Calculated properties

1. Pt3Pb3STe5 [Cm]: TASK density of states N(E) averaged over approximately E_F ± 0.4 eV 0.269 states/eV per atom
2. Sc8TeSe3 [I4mm]: r2SCAN meta-GGA density of states N(E) averaged over approximately E_F ± 0.4 eV 0.753 states/eV per atom